Computed values

Crystal & Case & Method & Remark & Result \\
\hline
second transition state in the aqueous cleavage of the Si-O bond of Si(OH)3-OAl(OH)3⁻ (a cluster model of a silicate of Al) by HF & 3 further explicit waters, etchant at 1 mol/L, associative path; at this point: 2 H transfers & B3LYP-D4/C-PCM & - & Si-O distance (bond to the leaving group) 1.715 Å; magnitude of the imaginary frequency 806 cm-1 \\
exit-channel complex of the gas-phase Si(OCH3)4 + AlH3 → SiH(OCH3)3 + AlH2(CH3O) ligand exchange & in the singlet electronic state & ωB97X-D3(BJ) & - & Si-O distance (bond that the reaction breaks) 1.90 Å; Si-O Mayer bond order (bond that the reaction breaks) 0.60; Al-H distance (bond that the reaction breaks) 3.71 Å; Al-H Mayer bond order (bond that the reaction breaks) 0.00; Si-H distance (bond that the reaction forms) 1.49 Å; Si-H Mayer bond order (bond that the reaction forms) 0.98 \\
second transition state in the aqueous cleavage of the Si-O bond of Si(OSiH3)(OH)2-OSiH3 (a cluster model of SiO2) by water (helped by ethylenediamine) & 3 further explicit waters, etchant at 1 mol/L, associative path; at this point: Si-O breaks & B3LYP-D4/C-PCM & - & Si-O distance (bond to the leaving group) 2.310 Å; magnitude of the imaginary frequency 187 cm-1 \\
third transition state in the aqueous cleavage of the Si-O bond of Si(OH)F2-OSiH3 (a cluster model of SiO2) by two HF & 3 further explicit waters, etchant at 1 mol/L, its parts already together, associative path; at this point: 4 H transfers & B3LYP-D4/C-PCM & - & Si-O distance (bond to the leaving group) 1.815 Å; magnitude of the imaginary frequency 481 cm-1 \\
intermediate in the aqueous cleavage of the Si-O bond of Si(NH2)2(OH)-OSiH3 (a cluster model of silicon oxynitride) by OH⁻ & 3 further explicit waters, etchant at 1 mol/L, associative path; at this point: adduct & B3LYP-D4/C-PCM & - & Si-O distance (bond to the leaving group) 1.811 Å \\
second transition state for NH3-assisted hydrolysis of the Si–O bond in the SiO2 cluster model Si(OH)3-OSi(OH)3 in aqueous solution & 3 further explicit waters, etchant at 1 mol/L, associative path; at this point: Si-O breaks & B3LYP-D4/C-PCM & - & Si-O distance (bond to the leaving group) 2.301 Å; magnitude of the imaginary frequency 179 cm-1 \\
gaseous SiH3OCH(CH2N(CH3)2)(CH3) & - & PBE0-D3(BJ) & - & Si-O distance 1.66 Å; Si-H distance 1.49 Å \\
transition state of the gas-phase ligand exchange Rh(acac)(cod) + SiH2Cl2 → Rh(cod)Cl + SiH2ClOC(CH3)(CHC(CH3)(O)) & singlet path; acac: acetylacetonate, cod: 1,5-cyclooctadiene & ωB97X-D3(BJ) & - & Si-O distance (forming bond) 1.79 Å; Si-O Mayer bond order (forming bond) 0.70 \\
the second intermediate in the aqueous cleavage of the Si-O bond of SiF3-OSiH3 (a cluster model of SiO2) by NH3 & 3 further explicit waters, etchant at 1 mol/L, associative path; at this point: adduct & B3LYP-D4/C-PCM & - & Si-O distance (bond to the leaving group) 1.720 Å; Si-N distance (new bond) 1.946 Å; angle between the new bond and the bond to the leaving group 177 degrees \\
third transition state in the aqueous cleavage of the Si-O bond of Si(OH)3-OB(OH)2 (a cluster model of borosilicate glass) by HF & 3 further explicit waters, etchant at 1 mol/L, associative path; at this point: Si-O breaks & B3LYP-D4/C-PCM & - & Si-O distance (bond to the leaving group) 2.224 Å; magnitude of the imaginary frequency 116 cm-1 \\
gas-phase ligand exchange Pt(acac)2 + Si2H6 → PtH(acac) + CH3C(O)CHC(CH3)OSiH2SiH3 & acac: acetylacetonate & ωB97X-D3(BJ) & - & Si-O distance (new bond in the second product) 1.70 Å; Si-O Mayer bond order (new bond in the second product) 1.09; Hirshfeld charge on the Si at the reaction site in the second product 0.28 e \\
the first transition state in the aqueous cleavage of the Si-O bond of Si(OH)2F-OSi(OH)3 (a cluster model of SiO2) by acid hydrolysis with H3O⁺ & 3 further explicit waters, etchant at 1 mol/L, associative path; at this point: Si-O forms & B3LYP-D4/C-PCM & - & Si-O distance (bond to the leaving group) 1.622 Å; magnitude of the imaginary frequency 137 cm-1; Si-O distance (forming bond) 2.218 Å; angle between the forming bond and the bond to the leaving group 86 degrees \\
the first intermediate in the aqueous cleavage of the Si-O bond of Si(OH)3-OH by HF with acetic acid & 3 further explicit waters, etchant at 1 mol/L, its parts already together, associative path; at this point: adduct & B3LYP-D4/C-PCM & - & Si-O distance (bond to the leaving group) 1.774 Å; Si-F distance (new bond) 1.718 Å; angle between the new bond and the bond to the leaving group 178 degrees \\
second intermediate state on the reaction path for Si–O bond rupture by HF in water-solvated Si(OH)F2-OSiH3 (cluster model for SiO2) & 3 further explicit waters, etchant at 1 mol/L, associative path; at this point: adduct & B3LYP-D4/C-PCM & - & Si-O distance (bond to the leaving group) 1.912 Å \\
second transition state in the aqueous cleavage of the Si-O bond of Si(OH)2(O⁻)-OSiH3 (a cluster model of SiO2 in an alkali) by OH⁻ & 3 further explicit waters, etchant at 1 mol/L, associative path; at this point: Si-O breaks & B3LYP-D4/C-PCM & continuum solvation is poor at so high a charge & Si-O distance (bond to the leaving group) 2.156 Å; magnitude of the imaginary frequency 190 cm-1 \\
intermediate of the Si(OH)3-OSi(OSiH3)3 + F⁻ reaction (Si–O cleavage, aqueous, SiO2 cluster model) & 3 further explicit waters, etchant at 1 mol/L, associative path; at this point: adduct & B3LYP-D4/C-PCM & - & Si-O distance (bond to the leaving group) 1.733 Å; Si-F distance (new bond) 1.756 Å; angle between the new bond and the bond to the leaving group 179 degrees \\
the second intermediate in the aqueous cleavage of the Si-O bond of SiF3-OB(OH)3⁻ (a cluster model of borosilicate glass) by water (helped by H3PO4) & 3 further explicit waters, etchant at 1 mol/L, associative path; at this point: adduct & B3LYP-D4/C-PCM & - & Si-O distance (bond to the leaving group) 1.657 Å \\
IM2 (aqueous Si–O cleavage by HF2⁻, Si(OH)3-OSi(OH)3 cluster model of SiO2) & 3 further explicit waters, etchant at 1 mol/L, associative path; at this point: adduct & B3LYP-D4/C-PCM & - & Si-O distance (bond to the leaving group) 1.932 Å; Si-F distance (new bond) 1.690 Å; angle between the new bond and the bond to the leaving group 179 degrees \\
first intermediate in the aqueous cleavage of the Si-O bond of Si(OH)3-OSiH3 (a cluster model of SiO2) by water & 6 further explicit waters, in pure water, associative path; at this point: adduct & B3LYP-D4/C-PCM & - & Si-O distance (bond to the leaving group) 1.788 Å \\
gaseous SiOCl2⁻ & doublet, anion of: dichlorooxosilicon & ωB97X-D3(BJ) & - & Si-O distance 1.543 Å; Si-Cl distance (center to ligand) 2.158 Å; Cl-Si-Cl angle 100 degrees; Cl-Si-O angle 115 degrees \\
second transition state in the aqueous cleavage of the Si-O bond of Si(CH2Cl)(OH)2-OSiH3 (a cluster model of a low-k film or a silane's monolayer) by H3PO4 & 3 further explicit waters, etchant at 1 mol/L, associative path; at this point: Si-O breaks and H transfer & B3LYP-D4/C-PCM & - & Si-O distance (bond to the leaving group) 1.935 Å; magnitude of the imaginary frequency 701 cm-1 \\
second transition state in the aqueous cleavage of the Si-O bond of Si(C2H5)(OH)2-OSiH3 (a cluster model of a low-k film or a silane's monolayer) by F⁻ & 3 further explicit waters, etchant at 1 mol/L, associative path; at this point: Si-O breaks & B3LYP-D4/C-PCM & - & Si-O distance (bond to the leaving group) 2.276 Å; magnitude of the imaginary frequency 172 cm-1 \\
first intermediate in the aqueous cleavage of the Si-O bond of Si(OSiH3)F2-OSiH3 (a cluster model of SiO2) by HF with H3O⁺ & 3 further explicit waters, etchant at 1 mol/L, its parts already together, associative path; at this point: adduct & B3LYP-D4/C-PCM & - & Si-O distance (bond to the leaving group) 1.683 Å \\
intermediate for Si-O bond breaking in wet etching of SiO2 by aqueous OH⁻ (cluster model Si(OH)3-OSiF3) & 3 further explicit waters, etchant at 1 mol/L, associative path; at this point: adduct & B3LYP-D4/C-PCM & - & Si-O distance (bond to the leaving group) 1.861 Å \\